| formula | symmetry | case | theory | remark | result |
|---|---|---|---|---|---|
| orthorhombic Y6AsPSb4 | Cmmm, orthorhombic | - | DFT-HSE06 | - | volume per atom 27.6 Å^3/atom |
| hexagonal Ta4ZnGaC2 | P-6m2, hexagonal | Cd replacing Ga, 1/4 substitution | DFT-r2SCAN | - | substitution energy 0.91 eV |
| SnPtS3Se | Cm | - | DFT-r2SCAN | doubtful: it includes the strain energy of another functional's geometry | ΔH_f -0.48 eV per atom |
| KAgF5 | - | (100)-oriented slab, ~13 Å thick, indexed on the ordered crystal's axes, outermost F replaced by Cl | DFT-HSE06 | - | density of states within about 0.2 eV of the Fermi energy 0.074 states/eV per atom |
| CsRhSe2 | P-3m1 | neutral Cs vacancy, 36-atom cell | DFT-r2SCAN | doubtful: the moment doesn't fit the electron count, so bands are partly filled on this k-mesh | total magnetic moment per cell 0.502 μB; maximum local spin moment 0.032 μB |
| trigonal NaCuBrI (11-20) | P3m1, trigonal | 4.3 Å thick layer | AM05 | - | electron affinity χ 1.80 eV |
| hexagonal Zr4AlC3 | P63/mmc, hexagonal | neutral C self-interstitial, 48-atom cell, chemical potentials of the pure elements | DFT-PBEsol | - | formation energy E_f 0.54 eV |
| hexagonal ZrTe | P-6m2, hexagonal | - | DFT-r2SCAN | - | density of states within about 0.4 eV of the Fermi energy 0.235 states/eV per atom |
| monoclinic Sc3NO3 | P21/m, monoclinic | Cl replacing O (site 3 of 3), 1/12 substitution | DFT-HSE06 | - | calculated widest DOS gap near the Fermi level E_F 2.068 eV; calculated HOMO-LUMO gap 0.000 eV |
| Sc3BiS6 | P21/m | (010) surface, 7.5 Å film | DFT-PBEsol | - | valence band maximum below the vacuum level 5.77 eV |
| Li4ScIn3Te8 | C2/m | - | HISS+SOC | doubtful: it includes the strain energy of another functional's geometry | E_mix (ref. LiScTe2 and LiInTe2, both Pnnm) 9.078 meV/atom |
| tetragonal V5Ru2Fe | I4/mmm, tetragonal | - | DFT-PBEsol | - | C33 453.9 GPa; C44 82.65 GPa; Poisson's ratio (Voigt–Reuss–Hill average) 0.318; speed of sound (longitudinal, polycrystalline) 6.837 km s⁻¹; aggregate shear-wave velocity V_S 3.534 km s⁻¹; Debye temperature Θ_D from the average sound velocity 507.4 K |